Computed values

* In2 Pb1 Rb2 Sn1 (No. 99): HSE06 (remark: doubtful) density of states N(E) averaged over approximately E_F ± 0.2 eV 0.163 states/eV per atom
* Cd2 Cl7 Rb3 (No. 139): HISS+SOC m_e* 0.44 m0
* Al2 Ba1 Rh3 (No. 191): LDA (remark: doubtful: it includes the strain energy of another functional's geometry) enthalpy of formation -0.7 eV atom⁻¹
* Al2 F4 V1 (No. 139), on the lattice of VTl2F4: PBEsol calculated band gap 0.0 eV
* KRbSiF2Cl4 (Cm): vdW-DF3-opt1 enthalpy of formation -2.3 eV atom⁻¹
* Nb3SeTe8 (C2/m), +3.38% shear strain between [100] and [010]: r²SCAN+D3(BJ) (remark: without LO-TO splitting) highest optical phonon frequency at Γ 241 cm⁻¹
* Ag1 Ga1 S1 Te1 (No. 24): LDA (remark: doubtful: it includes the strain energy of another functional's geometry) E_mix (ref. AgGaS₂ and AgGaTe₂, both I4̄2d) 37.95 meV atom⁻¹
* Ir1 Na1 S2 (No. 166): PET-OMAD-S (machine-learned potential) Voigt–Reuss–Hill shear modulus 37.85 GPa, modulus of elasticity (Hill average) 97.43 GPa, c11 185.1 GPa, c12 65.28 GPa, c13 44.90 GPa, c33 77.93 GPa
* Cd1 Mg1 S3 Se1 Zn2 (No. 8): PBEsol longitudinal wave speed c_L in a polycrystal 4.801 km s⁻¹, transverse acoustic velocity v_T in polycrystalline form 2.351 km s⁻¹, Debye temperature from elastic constants 280.0 K
* Pd3Cu5 (Cmmm), +2.4% uniaxial strain along [001], other dimensions held: MEAM (force field) energy difference ΔE with respect to the unstrained lattice 4.227 meV atom⁻¹, σ_uniaxial (tensile > 0) 4.456 GPa
* Au1 Pd2 Zn1 (No. 139): PBEsol Debye temperature from elastic constants 242.8 K
* In2 Sb1 (No. 194): r2SCAN lowest optical-branch frequency at the BZ center (negative for an imaginary mode) -42.59 cm⁻¹